First-principles data

TiTaAlC (P63mc), (11-20) surface, 4.6 Å film by DFT-PBE → density of states within about 0.2 eV of the Fermi energy 0.631 states/eV per atom
ordered W0.5Mo0.5Se2 (#164), neutral Mo vacancy, 36-atom cell by DFT (LDA) → calculated HOMO-LUMO energy gap ΔE_HL 0.000 eV